## PbCs₂O₃ (#63)
PBEsol results
lattice parameter along the a axis: 11.27 Å
b-axis length: 7.755 Å
lattice parameter c: 6.058 Å
density: 6.539 g/cm³
avg. NN distance r_NN: 2.380 Å

## CdCO₃ (#62), using the SrCO₃ cell parameters
rSCAN results
remark: doubtful
m_h* (harmonic average over directions): 3.461 m₀